Computed values

## nickel scandium selenide (Ni$_{2}$Sc$_{2}$Se$_{3}$) in Imm2, no. 44
r²SCAN, of the electrons alone, at long wavelengths results
index of refraction: 3.513
optical anisotropy Δn: 0.143

## BaGeTeS in Pmn21
HSE06 hybrid DFT results
calculated electronic band gap: 1.27 eV

## thallium indium sulfide (TlIn$_{5}$S$_{6}$) in P2$_{1}$/m, no. 11
r²SCAN+rVV10 results
volumetric mass density: 5.36 g/cc
E$_{compound}$ − E$_{competing}$ phases: 0 meV atom⁻¹
cohesive energy per atom: 3.55 eV atom⁻¹

## Sc2TiPt3 in P4/mmm
r2SCAN meta-GGA results
volumetric mass density: 11.67 g/cc
cohesive energy per atom: 6.10 eV atom⁻¹
density of states at the Fermi energy: 0.731 per eV per atom